Simulation summary

We ran HSE06 on r²SCAN geometries on an O atom (bonded to 1 Ga and 3 Zn; 2.62 Å from the defect) at interstitial H (charge +1; as a hydroxyl; nearest metals Ga at 2.3 Å, Ga at 2.4 Å, Zn at 2.6 Å, Zn at 2.6 Å and Ga at 2.9 Å) in InGaZnO4 (amorphous) (remark: such values missed their lab check; a learned potential made the glass) and found that its ¹⁷O quadrupole coupling constant (C_Q) is -2.63 MHz.